Computed values

According to DFT-HSE06, Ba4Te3S [Pm-3m] (remark: doubtful: it includes the strain energy of another functional's geometry) has a mixing energy relative to BaTe and BaS in the Fm-3m structure of 62.35 meV per atom. According to PET-OMAD-S+D3(BJ) (machine-learned potential), Ba4TeS3 [Pm-3m] has a mixing energy relative to BaTe and BaS in the Fm-3m structure of 73.70 meV per atom. At the DFT-HSE06 level, Ba2TeS [P4/mmm] (remark: doubtful: it includes the strain energy of another functional's geometry) shows a mixing energy relative to BaTe and BaS in the Fm-3m structure of 91.34 meV per atom.